{"compound": "zinc blende GaAs", "space_group": "#216", "system": "P interstitial", "method": "HSE", "distance between P and its nearest neighbor Ga in the +1 charge state [Å]": 2.21, "distance between P and its nearest neighbor Ga in the 0 charge state [Å]": 2.27, "distance between P and its nearest neighbor Ga in the -1 charge state [Å]": 2.22}